DFT results

Q: What does PET-MAD-S 1.6+D3(BJ) (machine-learned potential) give for Sn₂BiLiO₆ (No. 146) (pressurized to 4 GPa)?
A: The volume is 12.1 Å³ per atom.

Q: What does GGA-PBE give for Ru2GeSi (P21) (+1.5% uniaxial strain along [010])?
A: The lattice constant a is 4.784 Å, the lattice constant b is 4.889 Å, the lattice constant c is 4.797 Å, the density is 8.967 g/cm³, the mean distance to the nearest neighbour is 2.426 Å and the shortest distance from Ru to its first shell of neighbours is 2.412 Å.

Task: estimate the RPBE result for Fe6GeSi (P4/mmm).
Answer: net moment 1.59 μB per atom

Q: What does GGA-PBE give for ZnMgSi₂O₆ (No. 146)?
A: The hole mass (harmonic mean over directions) is 2.229 m_e.

Task: estimate the r²SCAN result for ZrSnO₃ (No. 160).
Answer: static permittivity 22.7

Q: What does AM05 give for SnTlKF₆ (No. 156)?
A: The calculated smallest direct gap is 4.443 eV.

Task: estimate the PBE+D3(BJ) result for SbTaAs₂Cl₂ (No. 156) (pressurized to 2 GPa).
Answer: lattice constant a 3.430 Å, lattice constant c 12.65 Å, density 6.745 g/cm³, mean distance to the nearest neighbour 2.673 Å, shortest distance from Sb to its first shell of neighbours 2.717 Å and longest distance from Sb to its first shell of neighbours 2.917 Å

Task: estimate the PET-OMat-S (machine-learned potential) result for AlIn₂N₂As (No. 156) (remark: doubtful: the cell is unstable against strain in DFT).
Answer: elastic constant C11 134.7 GPa, elastic constant C12 69.51 GPa, elastic constant C13 26.12 GPa, elastic constant C33 93.40 GPa and elastic constant C44 -20.79 GPa